bare amorphous Al2O3, inhibitor layer of aniline (bound by aniline → C6H6N* + H*), 1.11 nm² cell
functional: rev-vdW-DF2//r²SCAN+rVV10
remark: r2SCAN+rVV10 missed its lab check on layers' densities and losses; one patch of a glass that a learned potential made
coverage-dependent reaction energy per added molecule (0 to 0.9 molecules per nm²): -1.81 eV
coverage-dependent reaction energy per added molecule (0.9 to 1.8 molecules per nm²): -1.20 eV
coverage-dependent reaction energy per added molecule (1.8 to 2.7 molecules per nm²): -1.20 eV
coverage-dependent reaction energy per added molecule (2.7 to 3.6 molecules per nm²): -0.64 eV

a-SiO2 (4.1 OH/nm²), inhibitor layer of 2,2,6,6-tetramethyl-3,5-heptanedione (enol) (bound by Hthd + OH* → C11H19O2* + H2O), slab cell with a surface area of 1.45 nm²
functional: optB88-vdW//r²SCAN+rVV10
remark: r2SCAN+rVV10 missed its lab check on layers' densities and losses; one patch of a glass that a learned potential made; the slab has a lower form
coverage-dependent reaction energy per added molecule (0 to 0.7 molecules per nm²): -0.48 eV

bare TiN(100) slab, inhibitor layer of trichloro(propyl)silane (bound by Si(nPr)Cl3 → SiC3H7Cl2* + Cl*), slab cell with a surface area of 1.78 nm²
functional: rev-vdW-DF2//r²SCAN+rVV10
remark: r2SCAN+rVV10 missed its lab check on layers' densities and losses; its electronic state is in doubt
coverage-dependent reaction energy per added molecule (0 to 0.6 molecules per nm²): -2.19 eV
coverage-dependent reaction energy per added molecule (0.6 to 1.1 molecules per nm²): -2.11 eV
coverage-dependent reaction energy per added molecule (1.1 to 1.7 molecules per nm²): -1.93 eV
coverage-dependent reaction energy per added molecule (1.7 to 2.2 molecules per nm²): -1.33 eV

clean Cu(111), inhibitor layer of trimethoxy(phenyl)silane (bound by SiPh(OMe)3 → SiC9H13O3* + ½ H2), slab cell with a surface area of 1.48 nm²
functional: RPBE//r²SCAN+rVV10
remark: r2SCAN+rVV10 missed its lab check on layers' densities and losses; the full layer is unfavourable at 200 °C and 100 Pa; this layer may not form
coverage-dependent reaction energy per added molecule (1.3 to 2 molecules per nm²): 2.43 eV
coverage-dependent reaction energy per added molecule (2 to 2.7 molecules per nm²): 2.58 eV

a-HfO2 (6.7 OH/nm²), inhibitor layer of butanoic acid (bound by nPrCOOH + OH* → C4H7O2* + H2O), slab cell with a surface area of 1.19 nm²
functional: HSE06-D3(BJ)//r²SCAN+rVV10
remark: r2SCAN+rVV10 missed its lab check on layers' densities and losses; one patch of a glass that a learned potential made
coverage-dependent reaction energy per added molecule (5 to 5.9 molecules per nm²): 0.58 eV

clean Ru(0001), inhibitor layer of diethyl disulfide (bound by Et2S2 → 2 C2H5S*), slab cell with a surface area of 1.57 nm²
functional: RPBE//r²SCAN+rVV10
remark: r2SCAN+rVV10 missed its lab check on layers' densities and losses
coverage-dependent reaction energy per added molecule (0 to 0.6 molecules per nm²): -3.38 eV
coverage-dependent reaction energy per added molecule (0.6 to 1.3 molecules per nm²): -2.93 eV
coverage-dependent reaction energy per added molecule (1.3 to 1.9 molecules per nm²): -2.52 eV
coverage-dependent reaction energy per added molecule (1.9 to 2.5 molecules per nm²): -1.13 eV
coverage-dependent reaction energy per added molecule (2.5 to 3.2 molecules per nm²): 0.85 eV

clean Mo(110), inhibitor layer of methanethiol (bound by MeSH → CH3S* + ½ H2), slab cell with a surface area of 1.54 nm²
functional: rev-vdW-DF2//r²SCAN+rVV10
remark: r2SCAN+rVV10 missed its lab check on layers' densities and losses; its electronic state is in doubt
coverage-dependent reaction energy per added molecule (5.2 to 6.5 molecules per nm²): -1.70 eV
coverage-dependent reaction energy per added molecule (6.5 to 7.2 molecules per nm²): -1.28 eV
coverage-dependent reaction energy per added molecule (7.2 to 7.8 molecules per nm²): -1.13 eV
coverage-dependent reaction energy per added molecule (7.8 to 8.5 molecules per nm²): 0.05 eV

bare W(110), inhibitor layer of (dimethylamino)trimethylsilane (bound by SiMe3(NMe2) → SiC5H14N* + ½ H2), 1.48 nm² cell
functional: optB88-vdW//r²SCAN+rVV10
remark: r2SCAN+rVV10 missed its lab check on layers' densities and losses
coverage-dependent reaction energy per added molecule (0 to 0.7 molecules per nm²): -1.34 eV
coverage-dependent reaction energy per added molecule (0.7 to 1.3 molecules per nm²): -1.13 eV
coverage-dependent reaction energy per added molecule (1.3 to 2 molecules per nm²): -1.19 eV